* MgBe$_4$S$_2$Se$_3$ [Imm2], in the unit cell of CdBe$_4$S$_2$Se$_3$: DFT-r2SCAN mean distance to the nearest neighbour 2.238 Å, mean distance from the Mg site to its 4 nearest neighbours 2.528 Å
* SrAgO$_2$ [Cmmm]: DFT-PBEsol (remark: without LO-TO splitting) highest zone-center phonon frequency 455 cm-1